| Formula | Case | Theory | Remark | Result |
|---|---|---|---|---|
| reaction HCOOH* → HCO* + OH* on Ru(0001) precovered with 1.9 (MeCp) per nm² | cell cross-section 1.59 nm^2 | harmonic transition-state theory on rev-vdW-DF2 | this method missed its lab check on clean surfaces' barriers | log10(k_f/s⁻¹) at 200 °C 9.2; log10(k_f/s⁻¹) at 300 °C 9.7; log10(k_f/s⁻¹) at 400 °C 10.1 |
| reaction Rh(EtCp)(cod)* → Rh(cyclo[C(CHCH3)CHCHCHCH])(cod)* + H* on Rh(211) precovered with 7.3 CO per nm² | 1.78 nm² cell, cod: 1,5-cyclooctadiene | harmonic transition-state theory on rev-vdW-DF2 | this method missed its lab check on clean surfaces' barriers; the barrier may be too high, as the path starts above the reactants' lowest state; may be too fast, as any rise to the separated fragments isn't counted | log10(k_f/s⁻¹) at 200 °C 1.2; log10(k_f/s⁻¹) at 300 °C 3.1; log10(k_f/s⁻¹) at 400 °C 4.4; log10 of the reactive sticking coefficient at 300 °C, neglecting site blocking by the layer -0.1 |
| CH3CH2I* dissociation to C2H5* and I* on the Ir(111) surface at a Cp precoverage of 1.9 nm⁻² | cell cross-section 1.61 nm^2 | harmonic transition-state theory on RPBE//rev-vdW-DF2 | the layer has a lower arrangement that the search missed; further bonds break past the saddle; the reactant is unbound in this method, so this means little | log10(k_f/s⁻¹) at 200 °C 9.0; log10(k_f/s⁻¹) at 300 °C 9.7; log10(k_f/s⁻¹) at 400 °C 10.2 |
| Mo(CO)6* dissociation into Mo(CO)5* and CO* on H-precovered Mo(321) (10.8 H/nm²) | cell cross-section 1.67 nm^2 | harmonic transition-state theory on r2SCAN+rVV10//rev-vdW-DF2 | the same calculation in rev-vdW-DF2 missed its lab check on clean surfaces' barriers; it may split as it lands; the saddle has no imaginary mode on a rigid slab; may be too fast, as any rise to the separated fragments isn't counted | log10(k_f/s⁻¹) at 200 °C 12.0; log10(k_f/s⁻¹) at 300 °C 12.0; log10(k_f/s⁻¹) at 400 °C 12.1 |
| reaction Al(C2H5)(EtCp)* → Al(C2H5)* + (EtCp)* on Al-terminated NiAl(100) | - | harmonic transition-state theory on rev-vdW-DF2 | this method missed its lab check on barriers; an adsorbate's ring lies on the surface, and has nearly left its metal; no saddle, as the path falls straight to the products | log10(k_f/s⁻¹) at 200 °C 11.6; log10(k_f/s⁻¹) at 300 °C 11.9; log10(k_f/s⁻¹) at 400 °C 12.1 |